First-principles data

With HSE06, we obtain for Ba2SrNb5O15 (P4/mbm, No. 127) a theoretical band gap of 0.00 eV.

With r2SCAN+rVV10, we obtain for KLi2I3 (P-4m2) a theoretical band gap of 4.44 eV.

With r2SCAN+rVV10, we obtain for Ba2PdAsH (P2_1/m, No. 11) a theoretical band gap of 0.32 eV.

Calculations on La6Si2Te3S (C2/m) with HSE06 yield a theoretical band gap of 0.00 eV.

Calculations on Rb4Zr6CCl18 (C2/m, No. 12) with HSE06 yield a theoretical band gap of 1.88 eV.

Calculations on Ca2CI (P2/m, No. 10) with HSE06 yield a theoretical band gap of 0.00 eV.

With r2SCAN, we obtain for Fe2CoPd3 (Cmmm) a theoretical band gap of 0.00 eV.

With HSE06, we obtain for FeCo2Ni (Cmme, No. 67) a theoretical band gap of 0.00 eV.

With HSE06, we obtain for C18H17IO3 (P2_1, No. 4) a theoretical band gap of 2.73 eV.

Calculations on K2PdPuO6 (I4/mmm) with HSE06 yield a theoretical band gap of 0.00 eV.

With r2SCAN, we obtain for Au2Zn4Sn (P4_2/mnm, No. 136) a theoretical band gap of 0.00 eV.

With HSE06, we obtain for K2CoCl2F4 (C2/m) a theoretical band gap of 2.68 eV.